Simulation summary

[r2SCAN+rVV10] bare α-Al2O3 (0001) substrate, surface Al atom (bonded to 5 O; 1.5 Å below the adsorbate-free surface's top heavy atom) beside reacted SiI4 (split into I3Si (on Al and O) and I (on Al)), coverage 0.73 per nm² (remark: other products may be lower): shortest bond length Al-O = 1.79 Å, longest bond length Al-O = 1.89 Å